Computed values

Within r²SCAN+rVV10, a surface Ni atom (bonded to 4 Si, and to Cl and Ta of the adsorbate; 0.3 Å above the adsorbate-free surface's top heavy atom) beside intact adsorbed TaCl5 on clean NiSi(010) (Pnma setting, b the shortest axis) (adsorption density 0.89 nm⁻²) (remark: the thin slab distorts; the surface is metastable, as it has a lower form; at best metastable, as a reacted form is lower) is found to have a distance from Ni to its nearest bonded Si neighbour of 2.26 angstrom, a longest Ni–Si bond length of 2.40 angstrom, a nickel–chlorine bond distance to the adsorbate of 2.26 angstrom and a nickel–tantalum bond distance to the adsorbate of 2.92 angstrom.